| Compound | Space group | Case | Functional | Remark | Result |
|---|---|---|---|---|---|
| LiTlC4O4 | I-4 | - | r2SCAN | - | electronic permittivity by r2SCAN 3.38 |
| SrPd9Sb2P3 | P63/mmc | - | r2SCAN | - | density 8.27 g/cm³; energy above competing phases 1 meV/atom; cohesive energy 4.22 eV/atom; states at Fermi level 0.46 per eV per atom |
| hexagonal RhSn | No. 189 | - | PBEsol | - | phonon-limited resistivity at 300 K along the best direction 2.30 μΩ cm; ratio of the highest to the lowest resistivity by direction 18.75; resistivity at 300 K of a square wire 8 nm wide 5.1 μΩ cm |
| ThCl3 | P63/m | - | r2SCAN | - | formation energy -2.30 eV/atom |
| monoclinic RbNaSiO<sub>3</sub> | No. 7 | - | r2SCAN | without LO-TO splitting | highest zone-center phonon 1095 cm-1 |
| BiScBr6 | R3 | temperature: 300, bands: hse06, carriers: holes, doping: 19 | strained cells' levels (r2SCAN, without spin-orbit coupling) | - | holes' deformation potential 1.2 eV |
| monoclinic Cr<sub>2</sub>SnS<sub>4</sub> | No. 10 | - | r2SCAN | - | density 4.10 g/cm³; energy above competing phases 57 meV/atom; cohesive energy 3.98 eV/atom; states at Fermi level 0.05 per eV per atom |
| α-RuP4 | P21/c | - | PET-OMAD, Reuss's bound at 300 K (on a structure that the potential relaxed and DFT didn't) | - | Reuss bulk modulus at 300 K by a learned potential 145 GPa |